DFT results

When Ga-site Ge (Ge_{Ga}) in ordered Ga0.875Al0.125As in F-43m (alloy with ordered site occupancy, 4a crystallographic site with 4 adjacent arsenic atoms, 2.46 Å away on average) is calculated with DD-RSH-CAM, the Ge–As nearest-neighbour bond length for charge +1 is 2.45 angstrom, the Δr(Ge) from the lattice site, q = +1 is 0.01 angstrom, the Ge–As nearest-neighbour bond length for charge 0 is 2.48 angstrom and the Δr(Ge) from the lattice site, q = 0 is 0.07 angstrom.